Computed values

r2SCAN, of the electrons alone, at long wavelengths gives Hf3TeSe5 in P31m, no. 157 a linear birefringence of 1.072 and an optical index n of 3.162.
r2SCAN+rVV10 gives Ag4CuI5 in P4/n a computed VBM–CBM gap of 1.5 eV.
r2SCAN+rVV10 predicts that LiBaSb in P6_3/mmc, no. 194 has a bulk modulus K of 33 GPa.
anisotropic Eliashberg theory in r2SCAN predicts that Be2Al in Fd-3m (spin-orbit: if heavy) has an anisotropic Migdal–Eliashberg critical temperature T_c (r²SCAN, SOC-corrected where applicable) of 7.2 K.
r2SCAN predicts that ZnAl2TiN4 in Pc, no. 7 has an optical dielectric constant calculated with r2SCAN of 5.59.
Eliashberg theory (on r2SCAN's linear response, with PBEsol's spin-orbit correction) predicts that Ta2WC3 in P6_3/mmc, no. 194 (spin-orbit: if heavy) has an isotropic Eliashberg T_c of 4.0 K, an anisotropic Migdal–Eliashberg critical temperature T_c (r²SCAN, SOC-corrected where applicable) of 4.4 K, a λ of 0.63, a logarithmic average phonon frequency ω_log in r2SCAN, including any spin-orbit correction of 21.9 meV, a Sommerfeld constant from r2SCAN with any spin-orbit coupling correction included of 5.39 mJ/(mol K²) and a r2SCAN London penetration depth λ_L in the clean limit, including any SOC correction of 71 nm.
r2SCAN+rVV10 gives SnGe2Te3 in P3m1, no. 156 (temperature: 300) a lattice thermal conductivity along the most conductive direction at 300 K (BTE, r2SCAN) of 2.16 W/mK, a directionally averaged lattice thermal conductivity κ_l at 300 K for a monoisotopic composition (Peierls–Boltzmann equation, r2SCAN) of 1.90 W/mK, a τ_4ph⁻¹/τ_tot⁻¹ for heat-carrying modes (r2SCAN-BTE, T = 300 K) of 15.0 %, a mean free path above which phonons carry half of the heat at 300 K (Boltzmann transport, r²SCAN) of 7.9 nm, a phononic thermal conductivity κ_ph parallel to the crystallographic a axis at 300 K from the BTE at the r2SCAN level of 2.16 W/mK and a lattice thermal conductivity along the b axis at 300 K (BTE, r2SCAN) of 2.16 W/mK.
r2SCAN+rVV10 gives Cs2PtIr2Te6 in P-31m, no. 162 a calculated density of 7.33 g/cc, an energy above the convex hull of competing phases of 44 meV atom⁻¹ and an E_coh per atom of 4.04 eV atom⁻¹.
Boltzmann equation in r2SCAN+U gives WBO4 in I4_1/amd, no. 141 (temperature: 300, grain: 20) an average phonon linewidth-to-frequency ratio at 300 K from the Boltzmann transport equation with r2SCAN+U of 0.64 % and an off-diagonal share of the phonon thermal conductivity at 300 K in an r2SCAN+U BTE calculation of 0.73 %.
r2SCAN+rVV10 gives Ag2MgSnS4 in I-4, no. 82 a modulus of rigidity of 13 GPa and an E-modulus of 37 GPa.
HSE06 predicts that ordered Mg0.8Cd0.2Se in P3m1, no. 156 has a computed minimum direct band gap of 2.62 eV.
r2SCAN predicts that Hf5Al6C9 in R-3m, no. 166 has an ω_p,min over all directions of 0.47 eV, a maximum directional plasma frequency ω_p,max of 4.62 eV, a plasma frequency for light polarized along a of 4.62 eV, an unscreened plasma frequency along b of 4.62 eV, a c-axis plasma frequency of 0.47 eV and an rms Fermi velocity of 8.76 10⁵ m/s.
HSE06 gives MnGaAl2Sb3Se in R3m, no. 160 a volume per atom of 29 A^3/atom.
r2SCAN predicts that zinc aluminum telluride(100) surface in P-42c, no. 112 has a surface formation energy of 0.4 J/m2.
r2SCAN gives CoAl4 in Cmmm a volume per atom of 15 A^3/atom.
r2SCAN gives Fe2Co3 in I4/mmm, no. 139 a net spin moment of 2.3 μ_B/atom.